Computed values

Calculations on the reaction O-H* + SiH3(NsBu2) → O-SiH3* + HNsBu2 (first ligand exchange; NsBu2 = di-sec-butylamido) on amorphous SiO2 with 4.1 OH per nm² (1.45 nm² cell) with RPBE//r²SCAN+rVV10 (remark: not checked against measurements; one patch of a glass that a learned potential made) yield a reactant E_ad (negative for exothermic adsorption) of 0.31 eV, a reaction energy from separated reactants to separated products of -0.77 eV, an E(separated products) − E(separated reactants) at the best site found of -0.80 eV, a ΔE (separated reactants → adsorbed products, before desorption) of 0.02 eV and a gaseous product desorption energy of -0.79 eV.
With ωB97M-V//ωB97X-D3(BJ), we obtain for the gas-phase dissociation Nb(O)Et3⁺ (rearranged) → NbEt3⁺ + O (remark: not checked against measurements) an energy of dissociation at 0 K of 5.30 eV.
With DD-r²SCAN, we obtain for Ta on Hf's site next to interstitial H in HfZrO4 [Pc] (net spin 0 μB at charge 0 and 1 μB at charge -1, in a metastable form at charge -1) a (0/−1) CTL above the VBM of 5.14 eV and a (0/−1) CTL below the CBM of 1.19 eV.
Calculations on substitutional Ca on the Al site neighboring substitutional Zr on the Al site in 2H-aluminium nitride (charge -1, spin 1/2, about Cs symmetry, nucleus: N with 4 Al at 1.92 to 1.95 Å and 1 Zr at 2.73 Å, 2.73 Å from the atom with the most spin) with hybrid DFT (HSE06) (remark: rough, as it's sensitive to the k-mesh) yield a ¹⁴N Fermi contact hyperfine constant of 3.02 MHz and a ¹⁴N dipolar HFCC A_dip (A∥ = A_iso + 2A_dip) of 0.75 MHz.